Simulation summary

Within r²SCAN, a tungsten-on-lanthanum substitution in hexagonal lanthanum sesquioxide is found to have a d_min(W–O), q = +3 of 1.94 Å, a W displacement from the ideal lattice site, charge state +3 of 0.23 Å, a d_min(W–O), q = +2 of 1.92 Å, a W displacement from the ideal lattice site, charge state +2 of 0.24 Å, a d_min(W–O), q = 0 of 1.88 Å and a W displacement from the ideal lattice site, charge state 0 of 0.94 Å. A tungsten interstitial in tetragonal lead(II) titanate in P4mm, tetragonal was studied in HSE06 (remark: this charge state isn't settled), where its d_min(W–O), q = 0 equals 2.05 Å.